Simulation summary

When WMoS4 (space group P-6m2) (+1.5% biaxial strain in the (0001) plane, other dimensions held) is calculated with GGA-PBE, the electron effective mass is 0.65 m₀. When bismuth(III) arsenate (space group #88) (+2% biaxial strain in the (001) plane, other dimensions held) is calculated with AM05, the electron effective mass is 0.54 m₀.